DFT results

surface reaction Mo(C6H6)2(ads) → Mo(C6H6)(ads) + C6H6(ads) on NH-covered Mo(110) (4.6 NH per nm²), lateral cell area: 1.75 nm²; rev-vdW-DF2 (remark: this method missed its lab check on clean surfaces' barriers; any barrier to entering the layer is left out; the saddle is mainly another motion than the bond's breaking); energy of the transition state relative to the gas-phase reactant -0.28 eV
SiO2/Si(001), Si atom (bonded to 3 O at 1.63 to 1.66 Å and 1 Si at 2.42 Å; 1.4 Å from the defect's centre; 2.5 Å into the amorphous SiO2 from the interface) at an O vacancy (charge 0; 3.1 Å into the amorphous SiO2 from the interface) in a stack; r²SCAN ΔSCF on HSE06 geometries (remark: atoms' shifts narrowly missed their lab check; one small model of the interface; the frozen core made Si's shifts 12% too large in test molecules; includes this model's interface dipole); core-level Si 2p binding-energy shift (relative to the mean line inside the Si without the defect) 3.48 eV